compound & symmetry & case & functional & remark & result & measured \\
\hline
hexagonal cupric sulfide & - & - & HSE12s & - & DOS near E$_{F}$ (about ±0.4 eV) 0.245 states/eV per atom & - \\
NbCuAl$_{2}$ & P4/mmm & neutral Cu monovacancy, 32-atom cell & r²SCAN+SOC & - & DOS near E$_{F}$ (about ±0.4 eV) 0.286 states/eV per atom & - \\
Sc3Zn2Ga & P4/mmm & neutral H interstitial, 24-atom cell & LDA & - & DOS near E$_{F}$ (about ±0.4 eV) 0.695 states/eV per atom & - \\
Hf3Ge2 & P4/mbm & Ru substituting for Hf (6-fold site), 1 in 18 & r²SCAN & - & DOS near E$_{F}$ (about ±0.4 eV) 0.567 states/eV per atom & - \\
LaFeO3 & Pnma & N substituting for O (5-fold site), 1 in 24 & MGGAC & - & DOS near E$_{F}$ (about ±0.4 eV) 0.261 states/eV per atom; electron spin polarization in an energy window around E$_{F}$ -29.75 %; net spin magnetic moment per cell 34.96 μ_B; highest spin magnetic moment among all atomic sites 3.937 μ_B & - \\
Ti$_{4}$Co$_{7}$Ge$_{6}$ & Im$\bar{3}$m & As on the Ge site, 1 in 12 & vdW-DF2 & - & DOS near E$_{F}$ (about ±0.4 eV) 0.848 states/eV per atom & - \\
CaMg2Pd9 & P4/mmm & Ni substituting for Pd (site 3 of 4), 1 in 18 & mBEEF & - & DOS near E$_{F}$ (about ±0.4 eV) 0.727 states/eV per atom; electron spin polarization in an energy window around E$_{F}$ -14.71 %; net spin magnetic moment per cell 2.752 μ_B; highest spin magnetic moment among all atomic sites 1.034 μ_B & - \\
Ba$_{4}$Ca$_{3}$Mg & P4/mmm & neutral Ca monovacancy (12-fold site), 32-atom cell & PBEsol & - & DOS near E$_{F}$ (about ±0.4 eV) 1.451 states/eV per atom & - \\
Bi4SeS2 & R-3m & neutral S-on-Se antisite, 28-atom cell & PBEsol+D3(BJ) & - & DOS near E$_{F}$ (about ±0.4 eV) 0.201 states/eV per atom & - \\
SrCa$_{2}$Au & P4mm & neutral Au on the Ca site (next to 4 Au, 8 Ca and 1 Sr), 32-atom cell & PBEsol & - & DOS near E$_{F}$ (about ±0.4 eV) 0.873 states/eV per atom & - \\
CaCu$_{4}$P$_{2}$ & R$\bar{3}$m & Pb on the Cu site (6-fold site), 1 in 16 & PBEsol & - & DOS near E$_{F}$ (about ±0.4 eV) 0.203 states/eV per atom & - \\
SrTaIr$_{2}$Al & I$\bar{4}$m2 & - & MS-B86bl & - & DOS near E$_{F}$ (about ±0.4 eV) 0.704 states/eV per atom & - \\
CoCu$_{2}$Al$_{2}$ & R3m & Ga on the Al site (next to 9 Al and 3 Co), 1 in 14 & N12 & - & DOS near E$_{F}$ (about ±0.4 eV) 0.654 states/eV per atom; electron spin polarization in an energy window around E$_{F}$ -30.76 %; net spin magnetic moment per cell 5.785 μ_B; highest spin magnetic moment among all atomic sites 0.948 μ_B & - \\
TaNb7As2P6 & Cm & - & SG4 & - & DOS near E$_{F}$ (about ±0.4 eV) 0.254 states/eV per atom & - \\
TaW$_{2}$MoP$_{4}$ & P3m1 & B on the P site (next to 3 Mo and 3 W), 1 in 16 & HISS & - & DOS near E$_{F}$ (about ±0.4 eV) 0.313 states/eV per atom & - \\
Sn$_{4}$S$_{5}$Te$_{3}$ & P3m1 & neutral S monovacancy (site 3 of 5), 36-atom cell & LDA & - & DOS near E$_{F}$ (about ±0.4 eV) 0.463 states/eV per atom & - \\
V3Mo & Fm-3m & neutral Mo vacancy, 32-atom cell & mBEEF & - & DOS near E$_{F}$ (about ±0.4 eV) 1.364 states/eV per atom & - \\
B2 CoFe & Pm-3m & - & r²SCAN & - & DOS near E$_{F}$ (about ±0.4 eV) 0.412 states/eV per atom; electron spin polarization in an energy window around E$_{F}$ -35.92 %; highest spin magnetic moment among all atomic sites 3.092 μ_B & ordered moment = 2.8 μB (for Fe, ordered alloy, approximate, neutron diffraction and magnetization) \\
Pd$_{2}$AuCu$_{2}$ & Cmcm & - & LDA & - & DOS near E$_{F}$ (about ±0.4 eV) 0.630 states/eV per atom & - \\
Pt2Cu & C2/m & - & mBEEF & - & DOS near E$_{F}$ (about ±0.4 eV) 0.814 states/eV per atom & - \\
Y3Bi2S & P-3m1 & Fe substituting for Bi, 1 in 8 & AM05 & - & DOS near E$_{F}$ (about ±0.4 eV) 0.460 states/eV per atom & - \\
gamma-titanium monoaluminide & P4/mmm & Sn on the Ti site, 1 in 16 & HSE12+SOC & - & DOS near E$_{F}$ (about ±0.4 eV) 0.471 states/eV per atom & - \\
SrPd$_{12}$ & Immm & Ag on the Pd site (site 2 of 3), 1 in 24 & PBEsol & doubtful: it relaxed to a cell whose proportions differ from the given one's by over 8% & DOS near E$_{F}$ (about ±0.4 eV) 1.261 states/eV per atom & - \\
Sr5Pd2Ag & Fmmm & neutral Sr vacancy (3-fold site), 32-atom cell & PBEsol & doubtful: it relaxed to a cell whose proportions differ from the given one's by over 8% & DOS near E$_{F}$ (about ±0.4 eV) 0.608 states/eV per atom & - \\